Simulation summary

[MACE-MPA-0 (machine-learned potential)] BiYLaO2 (No. 123): lowest optical phonon at the zone centre (negative if imaginary) = 26.15 cm⁻¹
[DFT (LDA)] As5P, sheet: lowest optical phonon at the zone centre (negative if imaginary) = -66.76 cm⁻¹
[SevenNet-l3i5 (machine-learned potential)] Co5Ni3Mn2 (Amm2): lowest optical phonon at the zone centre (negative if imaginary) = 76.65 cm⁻¹
[PET-MAD-S 1.6 (machine-learned potential)] PdSrBr6 (No. 166): lowest optical phonon at the zone centre (negative if imaginary) = -28.87 cm⁻¹